{"compound": "BaZn2InSn", "space_group": "P4/nmm", "system": "(100) surface, 9.3 Å film", "method": "HISS", "remark": "doubtful", "density of states within about 0.2 eV of the Fermi level [states/eV per atom]": 0.316}
{"compound": "Hf3NbCN2", "space_group": "Imm2", "system": "(010) surface, 9.0 Å film", "method": "HSE", "density of states within about 0.2 eV of the Fermi level [states/eV per atom]": 0.458}
{"compound": "YHf5N6 (010)", "space_group": "C2/m", "system": "4.8 Å thick", "method": "r2SCAN+SOC", "density of states within about 0.2 eV of the Fermi level [states/eV per atom]": 0.622}
{"compound": "BaAgBi (11-20)", "space_group": "P-6m2", "system": "7.3 Å thick", "method": "GGA-PBEsol", "density of states within about 0.2 eV of the Fermi level [states/eV per atom]": 0.250}
{"compound": "SbVS4", "space_group": "C2/m", "method": "r2SCAN+D3(BJ)", "density of states within about 0.2 eV of the Fermi level [states/eV per atom]": 0.307, "spin polarisation near the Fermi level [%]": 76.25, "largest spin moment on one atom [μB]": 1.591}
{"compound": "HfGe2BiO8", "system": "(100) film, about 10 Å thick", "method": "GGA-PBEsol", "density of states within about 0.2 eV of the Fermi level [states/eV per atom]": 0.207}
{"compound": "V2Ru (001)", "space_group": "Cmcm", "system": "10.5 Å thick", "method": "GGA-PBEsol", "density of states within about 0.2 eV of the Fermi level [states/eV per atom]": 1.039}
{"compound": "SrMg2Zn2", "space_group": "I4/mmm", "method": "r2SCAN+rVV10", "density of states within about 0.2 eV of the Fermi level [states/eV per atom]": 0.569}
{"compound": "La2PtSn2 (010)", "space_group": "C2/m", "system": "4.6 Å thick", "method": "r2SCAN+rVV10", "density of states within about 0.2 eV of the Fermi level [states/eV per atom]": 0.654}
{"compound": "Ir8Rh2Co", "space_group": "C2/m", "system": "(100) surface, 13.2 Å film", "method": "HSE", "density of states within about 0.2 eV of the Fermi level [states/eV per atom]": 0.734, "spin polarisation near the Fermi level [%]": -17.90, "largest spin moment on one atom [μB]": 2.345}
{"compound": "Sr2GdO4", "space_group": "Pbam", "system": "(100) surface, 9.2 Å film", "method": "GGA-PBEsol", "density of states within about 0.2 eV of the Fermi level [states/eV per atom]": 0.680, "spin polarisation near the Fermi level [%]": 99.88, "largest spin moment on one atom [μB]": 6.665}
{"compound": "MgZrZn2", "system": "(110)-oriented slab, t ≈ 9 Å, outermost Mg atoms replaced with Li", "method": "r²SCAN", "density of states within about 0.2 eV of the Fermi level [states/eV per atom]": 0.617}
{"compound": "Zr2PtSi2Ge", "system": "(100)-oriented slab, ~8 Å thick, indexed on the ordered crystal's axes, outermost Ge replaced by Ti", "method": "GGA-PBEsol", "density of states within about 0.2 eV of the Fermi level [states/eV per atom]": 0.702, "spin polarisation near the Fermi level [%]": -9.39, "largest spin moment on one atom [μB]": 0.731}
{"compound": "Mg2Zn3Ga4", "space_group": "Fmmm", "method": "r²SCAN", "density of states within about 0.2 eV of the Fermi level [states/eV per atom]": 0.329}
{"compound": "MgZrPtAg", "space_group": "F-43m", "method": "r²SCAN", "density of states within about 0.2 eV of the Fermi level [states/eV per atom]": 0.646, "mean Fermi velocity [10⁵ m/s]": 4.496}
{"compound": "Ti3Mo2 (0001)", "space_group": "R-3m", "system": "13.7 Å thick", "method": "HSE", "density of states within about 0.2 eV of the Fermi level [states/eV per atom]": 0.876}
{"compound": "AgSnBi (110)", "space_group": "I4mm", "system": "11.9 Å thick", "method": "OFR2", "density of states within about 0.2 eV of the Fermi level [states/eV per atom]": 0.391}
{"compound": "MnFe2Ni3", "space_group": "C2/m", "system": "(110) surface, 9.3 Å film", "method": "r²SCAN", "density of states within about 0.2 eV of the Fermi level [states/eV per atom]": 0.749, "spin polarisation near the Fermi level [%]": -56.41, "largest spin moment on one atom [μB]": 4.027}
{"compound": "MgLaPd2Ge2 (10-10)", "space_group": "P-3m1", "system": "3.7 Å thick", "method": "GGA-PBEsol", "density of states within about 0.2 eV of the Fermi level [states/eV per atom]": 0.692}
{"compound": "delta′-Ti2N", "space_group": "I41/amd", "system": "(101) surface, 14.9 Å film", "method": "SG4", "density of states within about 0.2 eV of the Fermi level [states/eV per atom]": 0.677}
{"compound": "Cu2SnTe3 (010)", "space_group": "Imm2", "system": "19.3 Å thick", "method": "r²SCAN", "density of states within about 0.2 eV of the Fermi level [states/eV per atom]": 0.078}
{"compound": "Co4Zn (110)", "space_group": "I4/m", "system": "11.8 Å thick", "method": "EV93", "density of states within about 0.2 eV of the Fermi level [states/eV per atom]": 1.136, "spin polarisation near the Fermi level [%]": -70.14, "largest spin moment on one atom [μB]": 1.896}
{"compound": "TaWSi4 (110)", "space_group": "P4/mmm", "system": "6.8 Å thick", "method": "DFT-LDA", "density of states within about 0.2 eV of the Fermi level [states/eV per atom]": 0.685}
{"compound": "NbPd (101)", "space_group": "P4/mmm", "system": "9.2 Å thick", "method": "r²SCAN", "remark": "doubtful", "density of states within about 0.2 eV of the Fermi level [states/eV per atom]": 0.961}